Simulation summary

According to harmonic transition-state theory on r²SCAN+rVV10//rev-vdW-DF2, CH2NH* dissociation to CH2N* + H* at the (111) surface of platinum (remark: the same calculation in rev-vdW-DF2 missed its lab check on barriers) has a lg(k_fwd/s⁻¹) at 200 °C of 1.2, a lg(k_fwd/s⁻¹) at 300 °C of 3.4, a lg(k_fwd/s⁻¹) at 400 °C of 5.0, a log10 of the reverse rate constant in s⁻¹ at 300 °C, per site at unit coverages of 1.6 and a log10 of the fraction of gas-phase collisions with the surface that lead to reaction at 300 °C of 0.0.

According to LAK on r²SCAN geometries, an O atom (bonded to 4 In; 2.89 Å from the defect) at interstitial H (charge +1; as a hydroxyl; nearest metals In at 2.4 Å, In at 2.5 Å, In at 2.6 Å, In at 2.8 Å and In at 3.3 Å) in amorphous In-Zn oxide (In:Zn = 5:1) (remark: such values missed their lab check; a learned potential made the glass) has an oxygen-17 quadrupolar coupling C_Q of -1.23 MHz.

According to hybrid DFT (HSE06), a Si dangling bond (backed by three Si, a model of the Pb1 centre) near the interface of SiO2 on Si(001) under 1.5% biaxial compression (1.0 Å into the Si from interface 1) (remark: one site in one model; this method failed its lab check) has an E(0/-1) − EV, with EV of amorphous SiO2 of 4.49 eV and a trap depth below the conduction band of amorphous SiO2, 0/-1 transition of 2.98 eV.

According to HSE06 (partly with r²SCAN force constants) + T-matrix and Boltzmann transport, La on Mg's site in MgO (space group Fm-3m) (charge +1, no free-carrier scattering, 1e20 defects/cm³) (remark: the same calculation in r2SCAN missed its lab check on dopants that give free carriers) has a lattice thermal conductivity at 300 K with defect scattering from the mass difference only of 43.6 W/m-K.

According to LC-ωPBE-D3(BJ)/SMD//B3LYP-D4, HF attack on Si(OH)3-C(SiH3)3 (a cluster representing SiC or SiCO) in water leading to Si–C cleavage (3 further explicit waters, etchant at 1 mol/L, associative path) (remark: this method missed its lab check) has a relative Gibbs energy of the pre-reactive complex (25 °C, separated reactants as zero) of 17.9 kJ/mol, a free energy of the Si–F bond-forming transition state TS1 relative to the isolated reactants at 25 °C of 78.1 kJ/mol, a free energy of intermediate 1 (adduct) at 25 °C with respect to the separated reactants of 42.3 kJ/mol, a second-intermediate free energy referenced to the free reactants (bond broken, entering group bonded to the centre, 25 °C) of 112.1 kJ/mol, a G_rel of the 3rd TS (3 H transfers, T = 25 °C, separated reactants as reference) of 117.8 kJ/mol and a ΔG(separated reactants → product complex) at 25 °C of -66.6 kJ/mol.

According to harmonic transition-state theory on RPBE//rev-vdW-DF2, the reaction AlH2(acac)* → AlH(acac)* + H* on Ni(111) (acac: acetylacetonate) (remark: a bond is so stretched that an adsorbate may be little more than its pieces; a pose with a barely broken bond is lower) has a lg(k_fwd/s⁻¹) at 200 °C of 12.9, a lg(k_fwd/s⁻¹) at 300 °C of 12.9 and a lg(k_fwd/s⁻¹) at 400 °C of 12.9.

At the harmonic transition-state theory on optB88-vdW//rev-vdW-DF2 level, SiHCl3* dissociation to SiCl3* + H* at the (0001) surface of cobalt (remark: the same calculation in rev-vdW-DF2 missed its lab check on barriers; the path may rise further; it probably has a faster way to split; only an estimate, as no saddle converged; further bonds break past the saddle) shows a lg(k_fwd/s⁻¹) at 200 °C of 6.7, a lg(k_fwd/s⁻¹) at 300 °C of 7.5, a lg(k_fwd/s⁻¹) at 400 °C of 8.1, a log10 of the reverse rate constant in s⁻¹ at 300 °C, per site at unit coverages of -4.2 and a log10 of the fraction of gas-phase collisions with the surface that lead to reaction at 300 °C of -4.0.

At the harmonic transition-state theory on optB88-vdW//rev-vdW-DF2 level, the loss of one H atom from adsorbed C2H4 to the Co/Si-terminated CoSi(100) surface, leaving CH2CH* and H* (remark: the same calculation in rev-vdW-DF2 missed its lab check on barriers) shows a lg(k_fwd/s⁻¹) at 200 °C of 1.0, a lg(k_fwd/s⁻¹) at 300 °C of 2.9, a lg(k_fwd/s⁻¹) at 400 °C of 4.3, a log10 of the reverse rate constant in s⁻¹ at 300 °C, per site at unit coverages of 4.3 and a log10 of the fraction of gas-phase collisions with the surface that lead to reaction at 300 °C of -2.7.

At the r²SCAN with HSE06 band edges level, hafnium substituting for tungsten in WO3 (space group P21/c, No. 14) (remark: such peaks were too low in GaN) shows a free-to-bound emission peak (radiative electron capture, initial q = -1) of 0.98 eV.

At the DFT (r2SCAN) level, an O atom (bonded to 2 Ga and 1 Zn; 3.16 Å from the defect) at interstitial H (charge -1; as H on metal; nearest metals Zn at 1.7 Å, Zn at 1.8 Å, In at 3.1 Å, In at 3.4 Å and Zn at 3.7 Å) in low-density a-InGaZnO4 model with ρ = 5.24 g·cm⁻³ (remark: such values missed their lab check; a learned potential made the glass; the structure isn't a minimum in HSE06; usually not the lowest form at this charge; includes a lasting rearrangement of the glass) shows an oxygen-17 quadrupolar coupling C_Q of 5.04 MHz and a quadrupole asymmetry parameter η of 0.49.

According to DFT (r2SCAN), chromium substituting for hafnium in monoclinic HfO2 (space group P21/c, No. 14) (net spin 2 μB at charge +2 and 1 μB at charge +1) (remark: the same atoms are lower as another defect; the spin is unsure; one charge would lose its carrier to a band; the host also self-traps holes; from an extrapolated curve; such barriers missed their lab check, and real ones can be far lower) has a hole capture barrier Eb (classical, CCD, initial charge state q = +1) of 0.33 eV and a Marcus activation energy for hole capture by the defect in charge state +1 of 0.34 eV.

According to r²SCAN-D4//PBE0-D3(BJ), the gas-phase reaction La(OtBu)3 → La(OH)(OtBu)2 + Me2C=CH2 (remark: not checked against measurements) has a single-step enthalpy barrier at 298 K of 259.3 kJ/mol.

At the DFT-PBEsol level, Pd2Be (space group I4/mmm, No. 139) (r2SCAN structure) shows a G/A (ballistic) across (001) of 0.754 ×10¹⁵ S/m², a G/A (ballistic) across (100) of 0.890 ×10¹⁵ S/m², a G/A (ballistic) across (110) of 0.892 ×10¹⁵ S/m², a G/A (ballistic) across (101) of 0.864 ×10¹⁵ S/m² and a G/A (ballistic) across (111) of 0.893 ×10¹⁵ S/m².

According to DFT-PBEsol, the band of the S-H stretch of SH bonded to Zn (mixed with the S-H stretch of SH2 bonded to Zn; the higher in wavenumber of 2 such; one mode per cell) on one-third dissociated H2S monolayer on zinc-blende ZnS(110) (one molecule per surface Zn, fragments SH and H) (1.2 nm² cell) (remark: not checked against measurements; rough, from few k-points) has an IIR per cell (in-plane, x + y) of 13 km/mol.

At the LAK ΔSCF on r²SCAN geometries level, a C atom (bonded to 6 Ti at 2.04 to 2.16 Å; 4.0 Å from the defect's centre; 2.0 Å into the electrode from the electrode's outer plane) at a C vacancy (2.0 Å into the electrode from the electrode's outer plane) in a stack of monoclinic HfO2(001) film with Ti3AlC(001) top and bottom electrodes (remark: atoms' shifts narrowly missed their lab check; one small model of the interface; the stack's own moments are left out) shows a C 1s BE (vs. EF, calibrated to one measured line) of 282.07 eV and a C 1s CLS vs. the average BE in the defect-free electrode interior of 0.06 eV.

At the ωB97M-V/SMD//B3LYP-D4 level, F⁻ attack on a Si(OH)3-OSiH3 cluster representing SiO2 with Si–O bond rupture in aqueous medium (6 further explicit waters, etchant at 1 mol/L, associative path) (remark: this method missed its lab check; the change with temperature is unreliable) shows a free energy of activation ΔG_act (80 °C, max. rise from reactants or any prior minimum) of 68.7 kJ/mol and a log10 of the Eyring rate constant per bond (s⁻¹) at 80 °C and 1 M etchant of 2.7.

At the ωB97X-D3(BJ) level, gaseous GaH3(OH2)⁻ (doublet, in loosely held pieces, anion of: aquatrihydridogallium) shows a zero-point energy correction of 1.129 eV, a harmonic frequency of the softest vibrational mode of 99 cm⁻¹ and an ω_max (harmonic) of 3794 cm⁻¹.

At the DFT (r2SCAN) level, a pair made of a silicon antisite on the nitrogen site and germanium substituting for silicon in β-Si3N4 (charge +3, Cs symmetry, local vibrational mode: the highest of 4, mainly a stretch of N-Si) (remark: may lie within the host's longitudinal optical band) shows a change in harmonic wavenumber when the defect's silicon-28 atom is replaced by silicon-30 of -4.7 cm⁻¹.

At the scalar-relativistic r²SCAN level, an isolated pair of neutral Ar and Ca atoms (lowest electronic state found) shows an energy of the second-lowest electron configuration found relative to the lowest at r = 0.8 Å of 0.72 eV, an energy of the second-lowest electron configuration found relative to the lowest at r = 0.9 Å of 0.45 eV, an energy of the second-lowest electron configuration found relative to the lowest at r = 1 Å of 0.10 eV and an energy of the second-lowest electron configuration found relative to the lowest at r = 1.1 Å of 0.02 eV.

At the rev-vdW-DF2 level, the reaction CH2C(N)CHO* + O* → CH2C(N)CO* + OH* on Cu(111) shows a breaking C-H bond distance at the TS of 1.43 Å, a H–O distance in the transition state, forming bond of 1.17 Å, a TS imaginary mode frequency with a frozen slab (absolute value) of 1080 cm⁻¹, a net charge on the adsorbate at the saddle point (Bader partitioning) of -1.49 e and a change in forward activation energy on including zero-point energy of -0.25 eV.

At the PBEsol at r²SCAN's lattice level, a pair made of a carbon interstitial and a carbon interstitial in 4H-SiC (space group P63mc, No. 186) (4H polytype, charge 0, Cs symmetry, local vibrational mode: the 2nd highest of 7, shared by the defect's C and C) shows a harmonic wavenumber of 1335 cm⁻¹.

At the ωB97M-V//ωB97X-D3(BJ) level, gaseous HfBr(NMe2)3 (name: bromotris(dimethylamido)hafnium) (remark: the ion is at best metastable) shows a contribution of hafnium 5d atomic orbitals to the molecular orbital holding the excess electron in the relaxed anion of 62 %, a contribution of hafnium 6s atomic orbitals to the molecular orbital holding the excess electron in the relaxed anion of 23 %, a contribution from outside the free atoms' occupied shells to the extra electron's orbital in the optimised anion of 5 % and an RMS orbital radius of the additional electron in the relaxed negative ion of 2.0 Å.

At the ωB97M-V//ωB97X-D3(BJ) level, gaseous TaCl4(dmp) (name: tetrachloro(3-dimethylaminopropyl)tantalum) shows a contribution of tantalum 5d atomic orbitals to the molecular orbital holding the excess electron in the relaxed anion of 73 %, a contribution of chlorine 3p atomic orbitals to the molecular orbital holding the excess electron in the relaxed anion of 20 %, a contribution from outside the free atoms' occupied shells to the extra electron's orbital in the optimised anion of 6 % and an RMS orbital radius of the additional electron in the relaxed negative ion of 1.7 Å.

According to DFT-PBEsol, the A step (close-packed, with a square microfacet) on the (111) surface of Al3Sc (L12 structure, unreconstructed, one layer high, from the vicinal (223) surface with terraces 11.6 Å wide, lowest-energy edge termination in PBEsol at midway chemical potentials, whose least coordinated atom is Sc with 7 neighbours, with 0.33 more Sc atoms per period than the crystal and its terraces would have) has a step relaxation energy per period (unrelaxed minus relaxed) of 25 meV, a number of missing neighbors within 3.46 Å per step period, in excess of those of the terraces of 4, a repeat distance along the step of 5.76 Å and a ledge height of 2.35 Å.